Computed values

Q: What does r²SCAN give for Pb2CGe (R3m) (remark: doubtful: it includes the strain energy of another functional's geometry)?
A: The ΔE$_{f}$ is 0.98 eV atom⁻¹.

Task: estimate the PBE+U result for ZnV$_{3}$O$_{7}$ (R$\bar{3}$).
Answer: ΔE$_{f}$ -2.29 eV atom⁻¹

Task: estimate the GGA-PBE result for NbAs2 (C2/m).
Answer: ΔE$_{f}$ -0.54 eV atom⁻¹

Task: estimate the PET-OMAD-S+D3(BJ) (machine-learned potential) result for InGaSeTe (R3m).
Answer: ΔE$_{f}$ -0.29 eV atom⁻¹

Q: What does DFT-LDA give for C11b niobium disilicide?
A: The ΔE$_{f}$ is -0.53 eV atom⁻¹.
Experimentally, NbSi2 (P6222) has a formation enthalpy of -138 kJ/mol (298 K).

Task: estimate the PET-MAD-S 1.6 (machine-learned potential) result for In4AlGa3N7P (Pm).
Answer: ΔE$_{f}$ -0.42 eV atom⁻¹

Task: estimate the rev-vdW-DF2 result for Ge2Sc2O5 (P-3m1).
Answer: ΔE$_{f}$ -2.34 eV atom⁻¹

Task: estimate the GGA-PBE result for SmFe2Sb2 (I4/mmm).
Answer: ΔE$_{f}$ -0.27 eV atom⁻¹